Computed values

compound & symmetry & functional & remark & result \\
\hline
RbLiHfF$_{6}$ & P$\bar{3}$1c & r²SCAN shifted to the HSE06 gap & - & refractive index extrapolated to infinite wavelength 1.41; ε$_{∞}$ 1.99; n at 589 nm 1.42; birefringence in the long-wavelength limit 0.004; Δn at 589 nm 0.004; Abbe value 93 \\
CaLaMnSnO$_{6}$ & P1 & r²SCAN+U & - & μ_0M_s 0.37 T \\
RuRh$_{3}$Al$_{4}$ & Pmmm & r2SCAN & metallic, and in good metals electrons carry most of the heat & electronic contribution to the thermal conductivity at 300 K (Wiedemann–Franz law) 250 W/mK; B/G 1.69; longitudinal elastic wave velocity (v$_{l}$) 6.90 km/s; transverse acoustic velocity 3.97 km/s; mean sound speed 4.41 km/s; Debye temperature 556 K; minimum lattice thermal conductivity 1.5 W/mK \\
Y$_{8}$Ge$_{3}$PSe$_{4}$ & R$\bar{3}$m & r2SCAN & - & R at λ = 450 nm 31 %; R at λ = 550 nm 34 %; R at λ = 633 nm 37 %; R at λ = 650 nm 37 % \\